r2SCAN run on NaLa2OsO6 (space group P21/c), (001) surface, ending in half a plane of La over O, from the bulk band edges finished: E_vac − E_CBM = 1.4 eV
HSE06 run on monoclinic HfO2 (space group P21/c), C on O's site next to N on O's site (remark: a level of C_O–N_O may be missing) finished: binding energy (> 0 is attractive) for E_F at midgap = 2.80 eV, binding energy (> 0 is attractive) for E_F at the CBM = -0.54 eV, binding energy (> 0 is attractive) for neutral pair from neutral constituents = 3.05 eV